Computed values

The etch step *GaBr + HBr(g) → *GaBr-Br + H (on 1 As), where Br is shared with Ga (HBr splitting its H-Br bond; once the site has reacted with 1 HBr) on clean In0.5Ga0.5As(110) (A_cell = 1.46 nm²) was studied in r2SCAN+rVV10 (remark: the alloy is an ordered stand-in; the molecule first splits at other atoms; the saddle covers only a later part of the step), where its Ga-Br distance at the transition state (a bond that the reaction forms) equals 3.06 Å and its scissile Br–H bond length in the transition structure equals 3.18 angstrom.